First-principles data

We ran DFT (PBE) on CaLaAsTe (space group P3m1) and found that its net magnetic moment is 0.00 μB/atom.